DFT results

Q: What does r2SCAN give for LaSc5Al3 (P63/mcm)?
A: The absorption cross section per unit volume of a small sphere in water from 400 to 700 nm is 17 μm²/μm³ and the absorption cross section per unit volume of a small sphere in water from 700 to 1350 nm is 5.8 μm²/μm³.